DFT results

When Mo13P9U [P-6m2, no. 187] is calculated with DFT (r2SCAN), the ε_2^inter(0.5 eV) is 113, the ε_2^inter(0.75 eV) is 66, the ε_2^inter(1 eV) is 54, the ε_2^inter(1.25 eV) is 43, the ε_2^inter(1.5 eV) is 32 and the ε_2^inter(2 eV) is 22.
We ran DFT (r2SCAN) on AlCu3Y2 [P6_3/mmc, no. 194] and found that its ε_2^inter(3 eV) is 8.6 and its ε_2^inter(5 eV) is 7.1.
When CaCuZnAl [R3m] is calculated with DFT (r2SCAN), the ε_2^inter(0.5 eV) is 52, the ε_2^inter(0.75 eV) is 20, the ε_2^inter(1 eV) is 23, the ε_2^inter(1.25 eV) is 17, the ε_2^inter(1.5 eV) is 13 and the ε_2^inter(2 eV) is 8.0.
We ran DFT (r2SCAN) on AlNi5 [Cmmm, no. 65] and found that its ε_2^inter(3 eV) is 11 and its ε_2^inter(5 eV) is 6.1.
When AlGeSrZn2 [Imm2, no. 44] is calculated with DFT (r2SCAN), the ε_2^inter(0.5 eV) is 21, the ε_2^inter(0.75 eV) is 15, the ε_2^inter(1 eV) is 9.4, the ε_2^inter(1.25 eV) is 14, the ε_2^inter(1.5 eV) is 14 and the ε_2^inter(2 eV) is 20.
When OPdTi3 [Cmcm, no. 63] is calculated with DFT (r2SCAN), the ε_2^inter(0.5 eV) is 77, the ε_2^inter(0.75 eV) is 50, the ε_2^inter(1 eV) is 42, the ε_2^inter(1.25 eV) is 35, the ε_2^inter(1.5 eV) is 31 and the ε_2^inter(2 eV) is 24.
When Ta2Ni21B6 [Fm-3m] is calculated with DFT (r2SCAN), the ε_2^inter(0.5 eV) is 79, the ε_2^inter(0.75 eV) is 60, the ε_2^inter(1 eV) is 35, the ε_2^inter(1.25 eV) is 28, the ε_2^inter(1.5 eV) is 30 and the ε_2^inter(2 eV) is 26.
When Ca2Cu3Ga4Ni [P-4m2, no. 115] is calculated with DFT (r2SCAN), the ε_2^inter(3 eV) is 5.2 and the ε_2^inter(5 eV) is 6.1.
We ran DFT (r2SCAN) on AgIn2Ti [P4/mmm, no. 123] and found that its ε_2^inter(3 eV) is 19 and its ε_2^inter(5 eV) is 8.3.
When Au2Ga2ScSr [P-3m1, no. 164] is calculated with DFT (r2SCAN), the ε_2^inter(3 eV) is 13 and the ε_2^inter(5 eV) is 6.6.
When Al9Ca3Zn2 [Immm, no. 71] is calculated with DFT (r2SCAN), the ε_2^inter(0.5 eV) is 92, the ε_2^inter(0.75 eV) is 64, the ε_2^inter(1 eV) is 39, the ε_2^inter(1.25 eV) is 31, the ε_2^inter(1.5 eV) is 30 and the ε_2^inter(2 eV) is 31.
When PdRh5Sc6 [Immm, no. 71] is calculated with DFT (r2SCAN), the ε_2^inter(3 eV) is 6.1 and the ε_2^inter(5 eV) is 13.